DFT results

monoclinic Ba2InO7H7 (C2/c) by DFT (r2SCAN) -> formation enthalpy -1.7 eV/atom
rhombohedral Mo2MnBaO8 (R-3) by hybrid DFT (HSE06) -> theoretical electronic band gap 3.9 eV
La3CoNi (C2/m) by DFT (r2SCAN) -> 5d-projected local density of states at the Fermi level per eV per lanthanum atom 0.82, 4f-projected local density of states at the Fermi level per eV per lanthanum atom 0.081, 3d-projected local density of states at the Fermi level per eV per cobalt atom 0.52, 3d-projected local density of states at the Fermi level per eV per nickel atom 0.29
orthorhombic Al2Ca3As4 (Pnnm) by hybrid DFT (HSE06) -> theoretical electronic band gap 1.5 eV